{"compound": "BaAsH", "space_group": "P2₁/m, monoclinic", "method": "PBEsol0+SOC", "mean atomic volume [Å³/atom]": 25}